CCSD(T)//ωB97X-D3(BJ) run on electron-attachment-induced cleavage of vapor-phase FeOCl2 into neutral FeOCl and the atomic chlorine anion (remark: not checked against measurements; some of this molecule's thresholds have a large triples correction; a ground state's spin is unsure) finished: minimum energy thermochemically required for the reaction at 0 K = -1.22 eV
ωB97M-V//PBE0-D3(BJ) run on gas-phase reaction Al(CH3CH(CH2)CH3)3 → Al(CH3CH(CH2)CH3)2(CH3) + CH3CHCH2 (remark: not checked against measurements) finished: ΔH_298K of reaction = 81.5 kJ mol⁻¹
r2SCAN run on non-crystalline Ga2O3, O atom (bonded to 3 Ga at 1.86 to 1.92 Å) (the lower in coupling of 2 such), defect-free, quenched sample 3 (remark: such values missed their lab check; a learned potential made the glass) finished: ¹⁷O quadrupole coupling C_Q (eQV_zz/h) = 3.28 MHz, EFG asymmetry parameter η = 0.25
optB88-vdW//r2SCAN+rVV10 run on Mo (110), bare, reaction Ru(tmm)(CO)3 → Ru(tmm)(CO)2* + CO* (Ru(tmm)(CO)3 = tricarbonyl(trimethylenemethane)ruthenium) at a full inhibitor layer of bis(dimethylamino)dimethylsilane (bound by SiMe2(NMe2)2 → SiC6H17N2* + ½ H2; 2.0 per nm²), less one molecule per cell,, 1.54 nm² cell (remark: not checked against measurements; the inhibitors move aside, over an unknown barrier) finished: adsorbed-product state energy with respect to the isolated reactants = -4.32 eV
ωB97X-D3(BJ) run on gaseous HfCl3(OEt), name: trichloro(ethoxo)hafnium finished: Hf–Cl distance (center to ligand) = 2.341 Å, Hf-O internuclear distance = 1.872 Å, smallest angle subtended at hafnium by two bonded chlorine atoms = 110 degrees, largest ∠Cl–Hf–Cl = 111 degrees, min ∠Cl-Hf-O = 108 degrees, θ_max(Cl–Hf–O) = 109 degrees
transition-state theory on rev-vdW-DF2//r2SCAN+rVV10 run on amorphous SiO2 with 4.1 OH per nm², reaction Ru(PhEt)(Et-chd) → Ru(PhEt)* + Et-chd (Ru(PhEt)(Et-chd) = (1-ethyl-1,4-cyclohexadiene)(ethylbenzene)ruthenium) at a full inhibitor layer of acetic acid (bound by AcOH + OH* → C2H3O2* + H2O; 3.4 per nm²), 1.45 nm² cell, gas at 10 Pa (remark: not checked against measurements; from a constrained structure, not a true saddle; one patch of a glass that a learned potential made; the constraint may raise the top; the slab has a lower form; the true top may be higher; with estimated vibrations) finished: log10 of the net rate per site in s⁻¹ at 150 °C, ignoring competing reactions = -32.6, log10 of the net rate per site in s⁻¹ at 250 °C, ignoring competing reactions = -26.8, log10 of the net rate per site in s⁻¹ at 350 °C, ignoring competing reactions = -22.8
optB88-vdW//rev-vdW-DF2 run on C2H5* + O* → C2H4* + OH* step on the (211) surface of Rh (remark: not checked against measurements) finished: ΔE of reaction with adsorbates at infinite separation = -0.51 eV
HSE06 ΔSCF on r2SCAN geometries run on zincite (ZnO), nitrogen-vacancy pair (N(O)–V(O)), charge +1, atom: O with 4 Zn at 1.89 to 2.02 Å, 3.2 Å from the defect (remark: such values missed their lab check) finished: change in oxygen 1s binding energy from its perfect-crystal value = 0.68 eV
r2SCAN run on orthorhombic Rh2Si (space group Pnma), Rh–vacancy pair on the Si sublattice (remark: not checked against measurements) finished: E_bind (Si vacancy and Rh on Si's site, positive if bound) = 0.10 eV
rev-vdW-DF2 run on bond-breaking step that turns adsorbed CH3OH into adsorbed CH3O plus hydrogen adatom on Co/Si-terminated CoSi(100) finished: oxygen-hydrogen distance in the activated complex (bond being broken) = 1.33 Å, modulus of the imaginary harmonic frequency of the transition structure on a rigid slab = 1105 cm^-1, net adsorbate charge at the transition state from Bader analysis = -0.44 e, ZPVE correction to the forward barrier height = -0.21 eV
PBEsol + Boltzmann transport with a constant relaxation time run on FeB-type YNi, r2SCAN structure, axes b < c < a (remark: the same calculation in r2SCAN missed its lab check on Hall coefficients for a constant mean free path; a component's sign depends on the scattering that is assumed; so anisotropic that a polycrystal's value can lie far from the mean) finished: ordinary Hall coefficient R_0 at 295 K in a weak field parallel to a (negative for electron-like carriers) = 1.96 ×10⁻¹⁰ m³/C, ordinary Hall coefficient R_0 at 295 K in a weak field parallel to b (negative for electron-like carriers) = -1.21 ×10⁻¹⁰ m³/C, ordinary Hall coefficient R_0 in the low-field limit (T = 295 K, H ∥ c, negative for electrons) = 3.29 ×10⁻¹⁰ m³/C, direction-averaged ordinary low-field Hall coefficient R_H at 295 K (negative for electrons) = 1.35 ×10⁻¹⁰ m³/C
RPBE ΔSCF on r2SCAN+rVV10 geometries run on clean NiSi(010) (Pnma setting, b the shortest axis), Si atom (in Cl4Si2; bonded to 2 Cl and Si, and to Ni of the surface) of reacted Si2Cl6 (split into Cl4Si2 (on Ni and Si) and 2 × Cl (on Si)), coverage 0.89 per nm² (remark: not checked against measurements; the thin slab distorts; the surface is metastable, as it has a lower form; other products may be lower) finished: chemical shift of the silicon 2p3/2 binding energy relative to Si with 3 Cl and one Si as neighbours in Si2Cl6 vapour after adding the work function of the surface without adsorbate = -3.73 eV
r2SCAN+rVV10 run on wurtzite ZnO(0001) film sandwiched between N-terminated TaN(111) electrodes under short-circuit conditions, 8 cation planes thick, rock-salt TaN strained to fit the film, abrupt single-domain model, planes counted from the interface that the polarization points away from (remark: not checked against measurements; an electrode reconstructed) finished: plane-resolved DOS at E = E_F in cation plane no. 1 = 0.0077 per eV per cation, plane-resolved DOS at E = E_F in cation plane no. 2 = 0.0067 per eV per cation, plane-resolved DOS at E = E_F in cation plane no. 3 = 0.0071 per eV per cation, plane-resolved DOS at E = E_F in cation plane no. 4 = 0.0060 per eV per cation, plane-resolved DOS at E = E_F in cation plane no. 5 = 0.0041 per eV per cation, plane-resolved DOS at E = E_F in cation plane no. 6 = 0.0028 per eV per cation
RPBE//r2SCAN+rVV10 run on amorphous InGaZnO4 surface with an OH density of 6.9 nm⁻², etch step HBr(g) → Br (on 1 Ga) + H (on 1 O) (HBr splitting its H-Br bond, starting over Zn and O), 1.16 nm² cell (remark: not checked against measurements; one patch of a glass that a learned potential made; other bonds change too; the surface is metastable, as it has a lower form) finished: ΔE_rxn for the same dissociation from isolated reactants to the lowest-energy product located (not necessarily the bonding shown in the equation) = -1.52 eV
HSE06 on r2SCAN+rVV10 geometries run on rock-salt ZnO doped with 8.33 at.% Sr (cation basis), stress-free, one quasi-random Zn44Sr4O48 cell (remark: this method missed its lab check) finished: computed energy gap (counting any defect levels) = 2.9 eV
r2SCAN+rVV10//rev-vdW-DF2 run on the reaction W(C6H6)2(g) + 4 SiH3Cl(g) → WSi2(s) + 2 SiCl2(g) + 6 C2H2(g) + 6 H2(g) (remark: this method missed its lab check, putting depositions too far uphill) finished: electronic energy of reaction = 14.29 eV, reaction Gibbs energy at 200 °C with all gaseous species at partial pressures of 1 bar = 7.12 eV, reaction Gibbs energy at 300 °C with all gaseous species at partial pressures of 1 bar = 5.79 eV, reaction Gibbs energy at 400 °C with all gaseous species at partial pressures of 1 bar = 4.44 eV
r2SCAN ΔSCF on r2SCAN+rVV10 geometries run on bare (110)-oriented tungsten surface, C atom (in C8H24N4Ta; bonded to 3 H and N, and to W of the surface) of reacted Ta(NMe2)5 (split into C8H24N4Ta (on W) and C2H6N (on W)), coverage 0.88 per nm² (remark: not checked against measurements; other products may be lower) finished: C 1s photoemission binding-energy shift ΔE_b from the C site bonded to 3 H and N in the gas-phase PDMAT precursor, corrected by adding the surface's pre-adsorption work function = -0.33 eV, initial-state part of the C 1s shift (relative to C bonded to 3 H and N in gaseous Ta(NMe2)5, after adding the adsorbate-free surface's work function) = 2.35 eV, final-state (screening) part of the C 1s shift (relative to C bonded to 3 H and N in gaseous Ta(NMe2)5, after adding the adsorbate-free surface's work function) = -2.68 eV
HSE06 on r2SCAN+rVV10 geometries run on wurtzite GaN with Zn on 16.7% of the cation sites and Zr on 16.7% of the cation sites, stress-free, one quasi-random Ga32Zn8Zr8N48 cell, lowest unconstrained path found for polarization reversal in 48 formula units finished: computed energy gap (at the transition state) = 2.6 eV
HSE06 run on Y-for-Mo substitution in a freestanding 2H-phase MoS2 monolayer (remark: such values missed their lab check) finished: charge-state transition level (-/2-) referenced to the VBM = 2.04 eV, charge-state transition level (-/2-) under the CBM = 0.18 eV, CTL (-1/-2) w.r.t. vacuum = -4.33 eV
r2SCAN+rVV10//rev-vdW-DF2 run on bond-breaking step that turns adsorbed C2H5 into adsorbed CH3CH plus hydrogen adatom on N/Ti-terminated TiN(100) (remark: the same calculation in rev-vdW-DF2 missed its lab check) finished: transition-state energy relative to the adsorbed reactant = 2.10 eV
r2SCAN+rVV10 + spin-orbit coupling run on substitutional Ta at the W site in a freestanding 2H-WSe2 monolayer under a tensile biaxial strain of 2% (remark: a carrier spreads over the cell; such values missed their lab check) finished: charge-state transition level (0/-) referenced to the VBM = 0.38 eV, charge-state transition level (0/-) under the CBM = 0.79 eV, CTL (0/-1) w.r.t. vacuum = -4.79 eV
rev-vdW-DF2//r2SCAN+rVV10 run on initially bare Ru(0001), after adsorbing 11.9 Cl per nm², removal of one surface atom as RuCl4(g), 0.76 nm² cell (remark: not checked against measurements; an upper bound) finished: lowest removal energy found among the sites, with any ligands supplied by the surface = 4.09 eV
transition-state theory on rev-vdW-DF2//r2SCAN+rVV10 run on otherwise clean Si(001)-2×1 with one Sn atom as the first atom's dimer partner, reaction H* + H* → H2(g) (recombinative desorption) at neighbouring atoms of two dimers in one row (Si-H and Si-H), 2.36 nm² cell (remark: r2SCAN+rVV10 missed its lab check on barriers) finished: log k (base 10, s⁻¹), 400 °C = -0.1, log k (base 10, s⁻¹), 600 °C = 3.0, log k (base 10, s⁻¹), 800 °C = 4.9, log k (base 10, s⁻¹), 1000 °C = 6.2
HSE06 on r2SCAN+rVV10 geometries run on perovskite modification of LaAlO3, (001) film at -3% biaxial strain, space group I4/mcm (remark: not checked against measurements) finished: computed energy gap = 4.4 eV
HSE06-D3(BJ)//r2SCAN+rVV10 run on otherwise H-covered Si(001)-2×1, with one P atom just under the site, reaction SiHCl3(g) → SiHCl2* + Cl* (dissociative adsorption) at the two atoms of one dimer (bare Si and bare Si), 2.36 nm² cell (remark: not checked against measurements; its electronic state is in doubt) finished: product energy referenced to the separated reactants = -1.73 eV
scalar-relativistic ωB97M-V run on an isolated pair of neutral Zn and Br atoms, lowest electronic state found, relative to the separate atoms (remark: not checked against measurements) finished: pair potential V(r) at r = 1.2 Å = 44.03 eV, pair potential V(r) at r = 1.3 Å = 27.95 eV, pair potential V(r) at r = 1.4 Å = 17.40 eV, pair potential V(r) at r = 1.5 Å = 10.42 eV, pair potential V(r) at r = 1.6 Å = 5.809 eV, pair potential V(r) at r = 1.8 Å = 0.845 eV
PBE0-D3(BJ)//ωB97X-D3(BJ) run on electron-induced loss of a singly charged chlorine cation from gas-phase SiCl2(SH) leaving neutral SiCl(SH) and 2 free electrons (remark: not checked against measurements) finished: minimum energy thermochemically required for the reaction at 0 K = 15.94 eV
transition-state theory on HSE06-D3(BJ)//r2SCAN+rVV10 run on hydroxylated monoclinic ZrO2(-111), with 4.5 bridging OH per nm², reaction O-H* + MoCp2H2 → O-MoH2(C5H5)* + CpH (MoCp2H2 = bis(cyclopentadienyl)dihydridomolybdenum), 1.33 nm² cell, gas at 10 Pa (remark: r2SCAN+rVV10 missed its lab check on sticking probabilities; includes a rearrangement of the surface) finished: Arrhenius activation energy at 250 °C, relative to the adsorbed state = 1.46 eV, log10(k/s⁻¹) from the adsorbed state at 250 °C = -1.4
PBEsol on r2SCAN geometries run on Cu (space group Fm-3m), Cl on Cu's site at the top of the slip by 1/6[11-2] on (111) (remark: not checked against measurements) finished: ΔE_seg (site adjacent to the fault plane, nearest position, negative = segregation favored) = -0.205 eV
r2SCAN-D4//ωB97X-D3(BJ) run on gas-phase dissociation AlMe2(Me-amd) → AlMe2 + Me-amd, Me-amd: N,N'-dimethylacetamidinato (remark: not checked against measurements) finished: bond strength (BDE, 0 K) = 4.88 eV
r2SCAN + T-matrix and Boltzmann transport run on zinc-blende BP, substitutional arsenic impurity at the boron site (As(B)), charge +2, no free-carrier scattering, 1e20 defects/cm³ (remark: this method missed its lab check on dopants that give free carriers) finished: mean defect-induced phonon scattering rate at 1.5 THz = 0.18 ns⁻¹, mean defect-induced phonon scattering rate at 2 THz = 0.64 ns⁻¹, mean defect-induced phonon scattering rate at 3 THz = 5.0 ns⁻¹, mean defect-induced phonon scattering rate at 4 THz = 40 ns⁻¹, mean defect-induced phonon scattering rate at 6 THz = 170 ns⁻¹, mean defect-induced phonon scattering rate at 8 THz = 100 ns⁻¹
ωB97M-V//r2SCAN+rVV10 run on a-Si2N2O surface with 1.7 NH2 nm⁻², 3.4 OH nm⁻² and 3.4 NH nm⁻², reaction N-H* + PH2(tBu) → N-PH2* + isobutane (PH2(tBu) = (tert-butyl)phosphine), 1.18 nm² cell (remark: not checked against measurements; its edge-sharing tetrahedra may be unusually reactive; one patch of a glass that a learned potential made; the slab has a lower form) finished: adsorbed-product state energy with respect to the isolated reactants = -0.47 eV, overall reaction energy, separated reactants to separated products = -0.19 eV, ΔE, separated reactants → separated products, annealed surface = -0.30 eV, E_des of the gaseous product = 0.28 eV